Computed values

formula & space group & case & experimental value & method & result \\
\hline
trigonal GdO & #156 & - & - & DFT-r2SCAN & compression modulus 96 GPa \\
SrTe2O7 & P212121 & - & - & DFT-r2SCAN & shear modulus 29 GPa; modulus of elasticity in tension 78 GPa \\
monoclinic Zr8O3N & #12 & - & - & DFT-r2SCAN & mean atomic volume 16.2 Å³ per atom \\
Pd4Sb & C2/m & (001) surface & - & the study of adsorption in HSE06+D4 (starting from r2SCAN's structures) & E_ads(H) from HSE06+D4 -0.68 eV; E_ads(S) from HSE06+D4 -0.67 eV; HSE06-D4 adsorption energy of H relative to that of S -0.02 eV \\
monoclinic Lu2Te3 & #12 & - & Lu2Te3 (orthorhombic, Fddd): density = 7.8 g/cm³ (298 K) & r2SCAN+rVV10 & theoretical density 7.45 g/cc; E_hull (compound itself excluded from the hull) 56 meV atom⁻¹; cohesive energy (E_coh) 4.83 eV/atom \\
monoclinic Ir2RuCsAs3 & #12 & - & - & DFT-r2SCAN & compression modulus 40 GPa \\
tetragonal ZrScP2 & #129 & - & - & r2SCAN+rVV10 & mean atomic volume 18.5 Å³ per atom \\
tetragonal TiLiCsAs2 & #119 & - & - & r2SCAN+rVV10 & E_f -0.85 eV/atom \\
calcium ferrite-type Al2CaO4 & #62 & - & - & PBE0 & calculated band gap Eg 7.52 eV \\
stibioclaudetite (SbAsO3) & P21/c & - & - & r2SCAN+rVV10 & theoretical density 5.12 g/cc; E_hull (compound itself excluded from the hull) -15 meV atom⁻¹; cohesive energy (E_coh) 4.27 eV/atom \\
rhombohedral ScCsSeS (10-11) & #160 & - & - & r2SCAN+rVV10 & surface formation energy 0.47 J/m^2 \\
tetragonal CdHg4TeS4 & #82 & - & - & r2SCAN+rVV10 & shear modulus 14 GPa; modulus of elasticity in tension 38 GPa \\